First-principles data

Formula, Symmetry, Method, Result
trigonal SrBe₂CrN₄, P31c, r2SCAN, total magnetic moment per atom 0.00 μB/atom
triclinic Li₄Ni₃Mn₃O₁₀, P1̄, r2SCAN+rVV10, maximum magnetic moment on an individual atom 3.14 μB; magnetization 0.00 T; energy of the lowest non-ferromagnetic order relative to the ferromagnetic state -33 meV per magnetic atom